Calculated properties

We ran DFT-PBEsol on Co substituting for Ni in Ti2Ni2Al [P4/mbm] (1 in 12) and found that its energy of substitution is 0.1 eV. When neutral v_La in Sr2LaMn2O7 [I4mm, no. 107] (48-atom simulation cell) is calculated with PBEsol+DMFT, the largest paramagnetic-state d-shell local moment at long times is 3.080 μ_B and the max. d-shell μ_inst is 3.288 μ_B. We ran DFT-PBEsol on Mo_Nb in NbRu2Pt [P4/mmm, no. 123] (site fraction 1/8) and found that its energy of substitution is 0.9 eV. We ran DFT (LDA) on a (110) slab of D4 silver antimony ditelluride (film thickness 6.0 Å) and found that its valence band maximum below the vacuum level is 4.5 eV. We ran DFT-PBEsol on Ag substituting for Pd in FeCoPd2P2 [P-4m2] (1 in 8) and found that its energy of substitution is 1.0 eV. We ran MACE-MPA-0+D3(BJ) (machine-learned potential) on a (001) slab of Ba2PN3 [P-1, no. 2] (film thickness 6.3 Å) and found that its surface formation energy is 0.8 J/m2. We ran rVV10 on Sb substituting for Te (site 2 of 2) in BiTe2Br4 [P-1] (1 in 8) and found that its total spin magnetic moment of the cell is 1 μ_B and its maximum site-projected spin moment is 0.256 μ_B. We ran AM05 on P_O (site 4 of 4) in YScTa2O8 [C2, no. 5] (site fraction 1/16) and found that its total spin magnetic moment of the cell is 1 μ_B and its maximum site-projected spin moment is 0.511 μ_B.